Simulation summary

With vdW-DF-C09, we obtain for P substituting for N in NiCN2 (space group Cmcm) (1 in 16) a theoretical gap between filled and empty levels of 0.000 eV.

Calculations on a 2D sheet of triclinic ordered SnS$_{1.5}$Se$_{0.5}$ (space group P-1) (layer count 2) with DFT-LDA yield an electron affinity of 5.61 eV.

Calculations on a 2D sheet of monoclinic TaMoS$_4$ (space group Pc) (layer count 2) with rVV10 yield a theoretical band gap of 0.00 eV.

With SOGGA, we obtain for a Br$_{O}$ center in rock-salt nickel oxide (1-in-16 replacement) (remark: not the ground state) a net spin moment of the cell of 23.06 μB and a largest spin moment on one atom of 1.464 μB.

Calculations on a Ge$_{P}$ center (site 1 of 4) in orthorhombic ordered AlP$_{0.625}$Sb$_{0.375}$ (space group Amm2) (1-in-20 replacement) with GGA-PBEsol yield a theoretical widest gap near the Fermi level of 0.584 eV and a theoretical gap between filled and empty levels of 0.000 eV.

With GGA-PBEsol, we obtain for tetragonal ordered Mg$_{0.8}$Zn$_{0.2}$Rh (space group P4/mmm) a lowest optical phonon at the zone centre (negative if imaginary) of 68.10 cm⁻¹.

With vdW-DF2, we obtain for a V$_{Te}$[0] center (5-fold site) in orthorhombic Sr$_2$HfTe$_4$ (space group Pbam) (relative to the pure elements, supercell of 28 atoms) (remark: doubtful: it includes the strain energy of another functional's geometry) a defect formation energy of 2.95 eV.

Calculations on triclinic ordered Ca$_5$N$_2$Se$_{1.5}$S$_{0.5}$ (space group P1) with vdW-DF3-opt2 yield a volume of 21.2 Å³ per atom.

Calculations on a Sn$_{Ge}$ center (site 4 of 4) in triclinic gadolinium pyrogermanate (space group P1) (1-in-8 replacement) with r²SCAN yield a substitution energy of 1.25 eV.

Calculations on GaAlAsSb (space group Cm) with PET-MAD-S 1.6 (machine-learned potential) yield a lowest optical phonon at the zone centre (negative if imaginary) of 39.04 cm⁻¹.

With MACE-MPA-0 (machine-learned potential), we obtain for orthorhombic LaY$_3$In$_2$ (space group Pmc2$_1$) a shear modulus (Hill average) of 12.66 GPa, a Young's modulus (Hill average) of 34.63 GPa, a Poisson's ratio (Hill average) of 0.368, a longitudinal speed of sound in a polycrystal of 3.202 km/s, a transverse speed of sound in a polycrystal of 1.463 km/s and an elastic Debye temperature of 158.5 K.

With r²SCAN, we obtain for an I$_{Te}$ center in tetragonal ScPd$_5$Te (space group P4/mmm) (1-in-4 replacement) a substitution energy of 1.28 eV.

Calculations on a V$_{P}$[0] center (next to 3 Al and 1 Ga) in rhombohedral ordered Ga$_{0.25}$Al$_{0.75}$P$_{0.5}$As$_{0.5}$ (space group R3m) (relative to the pure elements, supercell of 32 atoms) with PET-MAD-S 1.6 (machine-learned potential) yield a defect formation energy of 4.31 eV.

Calculations on RuCo2Ni3Al6 (space group Pmm2) with BLYP (remark: doubtful: it includes the strain energy of another functional's geometry) yield an energy of formation of -0.62 eV per atom.

Calculations on orthorhombic MgYHgIn (space group Imm2) with GGA-PBEsol yield a lattice constant a of 5.052 Å, a lattice constant b of 5.057 Å, a lattice constant c of 7.178 Å, a density of 7.761 g/cm³, a mean distance to the nearest neighbour of 3.095 Å and a mean distance from In to its 8 nearest neighbours of 3.100 Å.

With SCAN+rVV10, we obtain for a neutral Sc vacancy in Sc2IrAl (space group P4/mmm) (32-atom cell, from the pure elements) (remark: doubtful: it includes the strain energy of another functional's geometry) a defect formation energy of 2.70 eV.